Computed values

## ordered AlAs₀.₅P₀.₅ [P4/mmm, #123], (1,1) superlattice
PET-OMAD-S (machine-learned potential) results
volume per atom: 17.0 Å³/atom

## Ga₃In₃P₅As [Cm, #8], (1,1) superlattice
r²SCAN0 results
computed band gap: 2.44 eV

## InGaSeTe, sheet, two layers, turned 180°, Se over Te
LAK results
computed band gap: 0.63 eV

## BiSnSbTe₄, 2D sheet, bilayer, 0° twist, Te atop Sb
rev-vdW-DF2 results
remark: doubtful
EA: 4.49 eV

## Sn₂Pd₂AuCuAg₂ [Pm, #6], (1,1) superlattice
MACE-MPA-0 (machine-learned potential) results
remark: doubtful: it relaxed to a cell whose proportions differ from the given one's by over 8%
Debye temperature derived from elastic moduli: 175.3 K

## HgZnMgTe₃ [Imm2, #44]
r2SCAN meta-GGA results
reciprocal of the direction-averaged inverse hole effective mass: 0.243 mₑ

## GaIn₃TeSeS₂ [P3m1, #156], (2,2) superlattice
PBE+D3(BJ) results
heat of formation: -0.48 eV atom⁻¹

## PtPdGe₂ [P2₁/c, #14], (2,2) superlattice
DFT (PBE) results
computed band gap: 0.00 eV

## GeBi₂SeTe₃, 2D sheet
rev-vdW-DF2 results
heat of formation: -0.18 eV atom⁻¹

## ordered Ba₀.₅Sr₀.₅O₂ [Pmmn, #59], (2,2) superlattice
SevenNet-0 (machine-learned potential) results
volume per atom: 15.9 Å³/atom

## SnGeS₂Se₂ [P3m1, #156], (1,1) superlattice
PBEsol+D3(BJ) results
volume per atom: 21.0 Å³/atom

## tin disulfide, 2D sheet, two monolayers stacked with a 180° twist, sulfur above tin
r2SCAN meta-GGA results
computed direct gap Eg,dir: 1.990 eV

## GeBiSbTe₄, 2D sheet
rev-vdW-DF2 results
cell parameter a: 4.272 Å
average nearest-neighbor distance ⟨dNN⟩: 3.000 Å
distance between the outermost atomic planes: 11.23 Å

## cobalt ditelluride, 2D sheet, bilayer, 0° twist, Te atop Co
DFT-LDA results
density of states N(E) averaged over approximately EF ± 0.2 eV: 0.599 states/eV per atom

## Co₂WMoTa₄ [P4/mmm, #123], (1,1) superlattice
PW91 results
net spin moment: 0.24 μB/atom

## antimony selenide, 2D sheet, double layer, interlayer rotation 180°, Se–Se eclipsed across the interface
PBE+D3(BJ) results
cell parameter a: 4.001 Å
average nearest-neighbor distance ⟨dNN⟩: 2.830 Å
distance between the outermost atomic planes: 17.31 Å
center-to-center interlayer distance: 10.41 Å